DFT results

| Formula | System | Functional | Remark | Result |
|---|---|---|---|---|
| the gas-phase dissociative ionization e⁻ + AlMe(NCO) → AlMe + NCO⁺ + 2 e⁻ | - | PBE0-D3(BJ)//ωB97X-D3(BJ) | not checked against measurements | thermochemical threshold energy at 0 K 15.60 eV |
| β-Si3N4 | C(i), most favourable atomic arrangement for each defect charge | DD-r²SCAN | the supercell may bias an open shell's anisotropy; not checked against measurements | lowest principal value of the elastic dipole (positive if it expands the crystal) (charge 0) 3.5 eV; middle principal value of the elastic dipole (positive if it expands the crystal) (charge 0) 8.4 eV; highest principal value of the elastic dipole (positive if it expands the crystal) (charge 0) 13.3 eV |
| gaseous [B(CF3)3]2 | - | PBE0-D3(BJ) | a species has a lower, rearranged form | dipole moment 3.24 D; HOMO energy -10.48 eV; theoretical HOMO-LUMO gap 5.82 eV; zero-point energy 250.3 kJ/mol; standard entropy at 298 K 743 J/(mol K); harmonic wavenumber of the strongest infrared band 1165 cm-1 |
| wurtzite GaN with 16.7% Gd on the cation sublattice | (0001) film, ε_xx = ε_yy = +2%, single SQS cell (Ga40Gd8N48) | HSE06 on r²SCAN+rVV10 geometries | this method missed its lab check; 4f levels left out | theoretical band gap (counting any defect levels) 2.81 eV |